Simulation summary

Q: What does DFT-r2SCAN give for LuO6Sc2Y (Pmc21, #26)?
A: The formation energy is -3.83 eV per atom.

In experiments on Pr(OH)3 (P63/m), the formation enthalpy is -2.101 eV/atom (298 K).
Task: estimate the DFT-r2SCAN result for hexagonal praseodymium trihydroxide.
Answer: formation energy -2.06 eV per atom

Task: estimate the DFT-HSE06 result for LuNbO4 (I41/amd).
Answer: formation energy -3.14 eV per atom

Task: estimate the r²SCAN+rVV10 result for La2Ga2Te (P63/mmc).
Answer: formation energy -1.26 eV per atom